First-principles data

Task: estimate the DFT (r2SCAN) result for the Nb-Mo compound Nb3Mo7 (C2/m, No. 12).
Answer: net moment 0.00 μB per atom

Q: What does hybrid DFT (HSE06) give for the potassium lithium phosphide KLi2P (Pmmn, No. 59)?
A: The net moment is 0.00 μB per atom.

Q: What does DFT (r2SCAN) give for BeCoAlO4 (P4122)?
A: The net moment is 0.00 μB per atom.

Q: What does DFT (r2SCAN) give for Ba3PO2N2H (Pnma, No. 62)?
A: The net moment is 0.00 μB per atom.

Task: estimate the r2SCAN+rVV10 result for the Pt-Zn-Al compound Pt2ZnAl (P21, No. 4).
Answer: net moment 0.00 μB per atom

Q: What does DFT (r2SCAN) give for PbSc2S4 (Cmcm)?
A: The net moment is 0.00 μB per atom.

Task: estimate the DFT (r2SCAN) result for the palladium copper antimonide Pd12Cu3Sb4 (P63/m, No. 176).
Answer: net moment 0.00 μB per atom

Task: estimate the r2SCANh result for La2Ga4O9 (Pbam).
Answer: net moment 0.00 μB per atom